crystal, symmetry, case, method, remark, result
InAgPCl, "P-6m2, #187", external pressure of 6 GPa, rVV10, -, D(E) averaged from about 0.2 eV below to about 0.2 eV above EF 0.463 states/eV per atom; average Fermi velocity 5.714 10⁵ m/s
Yb, "P63/mmc, #194", -, GGA-PBE, doubtful, D(E) averaged from about 0.2 eV below to about 0.2 eV above EF 2.782 states/eV per atom; average Fermi velocity 1.035 10⁵ m/s; structural energy difference ΔE relative to the bcc phase 15.88 meV atom⁻¹